Task: estimate the r2SCAN result for Ni3SnP6 [C2/c].
Answer: ρ$_{calc}$ 4.74 g/cm³, formation energy with respect to competing phases 72 meV per atom, cohesion energy 4.07 eV atom⁻¹ and DOS at the Fermi level 0.09 per eV per atom

Task: estimate the r2SCAN result for KNaAg$_2$(CO$_3$)$_2$ [Cm].
Answer: net magnetic moment μ 0.00 μB per atom

Q: What does r²SCAN+U give for VPO$_4$ [P3$_1$21]?
A: The ρ$_{calc}$ is 2.92 g/cm³ and the formation energy with respect to competing phases is 110 meV per atom.

Task: estimate the r2SCAN result for Cr$_2$SeS$_2$ [C2/m].
Answer: net magnetic moment μ 0.00 μB per atom

Task: estimate the PBE result for ZrTi4N5 [R-3m].
Answer: volume 10.1 A^3/atom

Task: estimate the r2SCAN result for SrEuS$_2$ [R-3m].
Answer: formation energy -2.45 eV atom⁻¹

Q: What does r2SCAN give for MgIr2Be2 [I4/mmm]?
A: The formation energy is -0.36 eV atom⁻¹.

Q: What does r2SCAN give for Mn$_2$Fe$_2$Se$_5$ [P-4]?
A: The formation energy is -0.60 eV atom⁻¹.

Task: estimate the r²SCAN+rVV10 result for Nb3TeBr4Cl3 [P3m1].
Answer: formation energy -1.28 eV atom⁻¹

Task: estimate the r2SCAN result for Pd$_6$GeSi$_2$ [P-62m].
Answer: modulus of rigidity 41 GPa and modulus of elasticity 113 GPa

Task: estimate the r2SCAN result for ThCoAl$_2$Si [I4mm].
Answer: bulk modulus B$_0$ 118 GPa

Task: estimate the r2SCAN result for MnZnGe [P-62m].
Answer: ρ$_{calc}$ 6.64 g/cm³, formation energy with respect to competing phases 119 meV per atom, cohesion energy 2.85 eV atom⁻¹ and DOS at the Fermi level 0.28 per eV per atom

Q: What does PBE give for LiSr(O$_2$)$_3$ [R-3]?
A: The formation energy is -0.97 eV atom⁻¹.

Task: estimate the r²SCAN+D3 result for Mg(HSO4)2·H2O [P2/c].
Answer: ρ$_{calc}$ 2.36 g/cm³ and formation energy with respect to competing phases 26 meV per atom

Task: estimate the r²SCAN+D4 result for LiH$_2$PO$_4$·H$_2$O [P1].
Answer: calculated smallest direct band-gap energy E$_g$,dir 6.06 eV

Task: estimate the HSE06 result for cubic MgZrF$_6$.
Answer: volume 15.9 A^3/atom

Task: estimate the r2SCAN result for K$_5$Ag$_3$F$_{12}$ [P-1].
Answer: formation energy -2.19 eV atom⁻¹

Q: What does r²SCAN+rVV10 give for Na2CdSn [P63/mmc]?
A: The formation energy is -0.27 eV atom⁻¹.

Q: What does r²SCAN+rVV10 give for Cs$_2$NiSe$_6$ [C2/m]?
A: The net magnetic moment μ is 0.00 μB per atom.

Q: What does PBE give for Ba$_2$Ca(BO$_3$)$_2$ [C2/m]?
A: The formation energy is -2.85 eV atom⁻¹.

Task: estimate the r2SCAN result for Li3EuMoN4 [P-43m].
Answer: magnetic energy difference ΔE = E$_{other}$ − E$_{FM}$ (lowest-energy other order) 18 meV per magnetic atom

Q: What does r2SCAN give for SrMn$_3$CuAs$_3$ [Pmm2]?
A: The net magnetic moment μ is 0.61 μB per atom.

Q: What does r2SCAN give for MnFe4Se4 [P-43m]?
A: The net magnetic moment μ is 1.00 μB per atom.

Q: What does PBE give for TbSbTe [P4/nmm] (remark: 4f moments left out)?
A: The net magnetic moment μ is 0.00 μB per atom.